Simulation summary

| Crystal | System | Theory | Remark | Result |
|---|---|---|---|---|
| reaction Mo((CH3)3CN)2(N(CH3)2)2* → Mo((CH3)3CN)2(CH3NCH2)(N(CH3)2)* + H* on Mo(110) precovered with 1.1 (CH3)3CN per nm² | A = 1.75 nm² | harmonic transition-state theory on RPBE//rev-vdW-DF2 | an adsorbed state may be short-lived; may be too fast, as any rise to the separated fragments isn't counted; the reactant is unbound in this method, so this means little | base-10 logarithm of the forward reaction rate constant in s⁻¹ at 200 °C 10.4; base-10 logarithm of the forward reaction rate constant in s⁻¹ at 300 °C 10.9; base-10 logarithm of the forward reaction rate constant in s⁻¹ at 400 °C 11.2 |
| CH₃CH(CH₃)CH₃* → CH₃C(CH₃)CH₃* + H* on Ru(0001) | - | harmonic transition-state theory on r2SCAN+rVV10//rev-vdW-DF2 | the same calculation in rev-vdW-DF2 missed its lab check on barriers | base-10 logarithm of the forward reaction rate constant in s⁻¹ at 200 °C 6.1; base-10 logarithm of the forward reaction rate constant in s⁻¹ at 300 °C 7.2; base-10 logarithm of the forward reaction rate constant in s⁻¹ at 400 °C 8.0; log10 of the reverse rate constant in s⁻¹ at 300 °C, per site at unit coverages 5.8; common logarithm of the reaction probability per molecule striking the surface from the gas at 300 °C -2.3 |